Crystal; Space group; System; Method; Calculated energy of the lowest unoccupied state relative to the highest occupied state [eV]
Cd2Hg2S3Te; Pm, #6; neutral Te-on-S antisite (site 2 of 3), 32-site supercell; PBEsol; 0.000
rhombohedral antimony(III) telluride; -; Ni substituting for Sb, substituted fraction x = 1/14; rVV10; 0.000
Ga7PAs4Sb2; C2, #5; neutral As-on-Sb antisite (site 2 of 2), 28-site supercell; optB86b-vdW; 0.043
Ga16BiSe15; P3m1; -; r2SCAN0; 0.000
InSiTe3; P-31m, #162; Re substituting for Si, 16.7% Re doping; r2SCAN+rVV10; 0.000
Ta3Nb5P8; P1, #1; neutral Nb vacancy defect (site 1 of 3), 32-site supercell; r2SCAN; 0.000
vanadium(V) oxide; P21/c, #14; N substituting for O (site 3 of 3), 5% N doping; r2SCAN+D3(BJ); 1.377
ScAlO3 perovskite; Pnma; Mn substituting for Al, 1 in 8; AK13; 1.000
LaBi3Fe4O12; Pm, #6; neutral Bi vacancy defect (site 3 of 3), 40-site supercell; r2SCAN+rVV10; 0.000
Al7P2As3Sb2; R3m, #160; neutral Al interstitial, 56-site supercell; PBEsol; 0.000
SiSn; C2; Bi substituting for Sn (site 3 of 5), 1 in 15; r2SCAN; 0.000
cadmium(II) oxide; P63mc, #186; neutral O interstitial, 32-site supercell; r2SCAN+D3(BJ); 0.000